Task: estimate the DFT (PBEsol) result for the neutral point defect V_P in B₆PAs₃Sb₂ (space group P3m1) (48-atom supercell).
Answer: total spin magnetic moment of the cell 1 μB

Task: estimate the DFT (r2SCAN) result for the point defect Sn_Bi in a sheet of SiBiTe₃ (doped with 16.7% tin) (remark: doubtful).
Answer: total spin magnetic moment of the cell 0.500 μB and maximum local spin moment 0.074 μB

Q: What does MS-PBEl give for the point defect As_O (site 1 of 3) in Mg₃V₂O₈ (space group Cmce) (1 of 16 replaced)?
A: The total spin magnetic moment of the cell is 1 μB and the maximum local spin moment is 0.352 μB.

Q: What does DFT (r2SCAN) give for Ni substituting for Cu in CuPN2 (space group I-42d) (1 in 16)?
A: The total spin magnetic moment of the cell is 1 μB and the maximum local spin moment is 0.886 μB.

Task: estimate the DFT (r2SCAN) result for Y substituting for Mg in MgVO2 (space group C2/m) (1 in 8).
Answer: total spin magnetic moment of the cell 0.919 μB and maximum local spin moment 2.308 μB

Q: What does r²SCAN+rVV10 give for the point defect Co_Cu in 2H delafossite CuAlO₂ (1 of 8 replaced)?
A: The total spin magnetic moment of the cell is 2 μB and the maximum local spin moment is 1.913 μB.

Q: What does DFT (PBEsol) give for the point defect W_Nb in BiNbO₄ (space group C2/c) (1 of 4 replaced) (remark: doubtful: the moment doesn't fit the electron count, so bands are partly filled on this k-mesh)?
A: The total spin magnetic moment of the cell is 0.555 μB and the maximum local spin moment is 0.246 μB.

Q: What does AM05 give for Pb substituting for In (site 3 of 4) in In4NP2As (space group P1) (1 in 16) (remark: doubtful: the moment doesn't fit the electron count, so bands are partly filled on this k-mesh)?
A: The total spin magnetic moment of the cell is 0.567 μB and the maximum local spin moment is 0.080 μB.